Simulation summary

Calculations on HfTa4Nb [P-3m1, trigonal] with r2SCAN yield a plasma frequency ω_p of 6.12 eV, a Fermi velocity v_F (rms) of 4.44 ×10⁵ m/s, a figure of merit ρ_0λ of 6.51 ×10⁻¹⁶ Ω m², a min. plasma freq. of 5.94 eV, a max. plasma freq. of 6.47 eV and a ρ_0λ along the best axis of 6.20 ×10⁻¹⁶ Ω m². With r2SCAN, we obtain for ZrTa3C4 [Pm-3m] a Zr 4d electron count per atom (filled states) of 2.9, a Ta 5d electron count per atom (filled states) of 3.6, a C 2p electron count per atom (filled states) of 3.4 and an occupied C 2p band centre relative to E_F of -4.52 eV.